Computed values

When Ta<sub>3</sub>SeBr<sub>7</sub> (space group P3m1, #156) is calculated with r²SCAN+rVV10, the m<sub>n</sub>* parallel to the (001) plane is 7.5 m_0 and the c-axis electron effective mass is 1.2 m_0.

We ran r²SCAN+rVV10 shifted to the HSE06 gap on K<sub>2</sub>AgCaBr<sub>5</sub> (space group Cmc2<sub>1</sub>, #36) and found that its refractive index n (λ → ∞) is 1.78, its optical permittivity ε<sub>opt</sub> is 3.18, its n(589 nm) is 1.82, its long-wavelength refractive-index anisotropy is 0.012, its birefringence at a wavelength of 589 nm is 0.015 and its Abbe number is 32.